C3H7O5P (P2_1/c, monoclinic) by r²SCAN+rVV10 => n(O 2p) per atom summed over filled states 4.9, normalized first moment of the occupied O 2p projected density of states about the VBM -3.14 eV
Bi(IO3)3 (P2_1/c, monoclinic) by DFT-r2SCAN => n(Bi 6s) per atom summed over filled states 1.9, normalized first moment of the occupied Bi 6s projected density of states about the VBM -7.73 eV, n(Bi 6p) per atom summed over filled states 1.2, normalized first moment of the occupied Bi 6p projected density of states about the VBM -3.97 eV, n(I 5p) per atom summed over filled states 2.2, normalized first moment of the occupied I 5p projected density of states about the VBM -5.06 eV
V3Ru3Si2 (R3m, rhombohedral) by DFT-r2SCAN => n(V 3d) per atom summed over filled states 3.9, centre of gravity of the occupied V 3d states with respect to the Fermi energy -2.44 eV, n(Ru 4d) per atom summed over filled states 7.5, centre of gravity of the occupied Ru 4d states with respect to the Fermi energy -3.47 eV, n(Si 3p) per atom summed over filled states 2.9, centre of gravity of the occupied Si 3p states with respect to the Fermi energy -4.81 eV
Ac2Cu2O5 (C2/m, monoclinic) by r²SCAN+U => n(Cu 3d) per atom summed over filled states 9.3, normalized first moment of the occupied Cu 3d projected density of states about the VBM -3.71 eV, n(Ac 6d) per atom summed over filled states 1.1, normalized first moment of the occupied Ac 6d projected density of states about the VBM -2.56 eV, n(Ac 5f) per atom summed over filled states 0.4, normalized first moment of the occupied Ac 5f projected density of states about the VBM -2.04 eV